{"formula": "Mo3S3Se2Te", "sg": "P3m1", "case": "P substituting for Te, 1 in 4", "xc": "GFN1-xTB (tight binding)", "remark": "doubtful: it relaxed to a cell whose proportions differ from the given one's by over 8%", "calculated ε(lowest unoccupied) − ε(highest occupied) [eV]": 0.000}